Computed values

rutile stannic oxide, (Zn_{Sn}–F_{O}) defect complex, in its lowest form at each charge by DD-r2SCAN (remark: not checked against measurements) -> relaxation volume (charge -1, Fermi level at the valence band top) 1.6 Å³, relaxation volume (charge -1, Fermi level at the conduction band bottom) -7.0 Å³, slope of the formation energy with tensile biaxial strain in the (001) plane (charge -1, Fermi level at the valence band top) -44 meV/%, slope of the formation energy with tensile strain under uniaxial stress along [100] (charge -1, Fermi level at the valence band top) -9 meV/%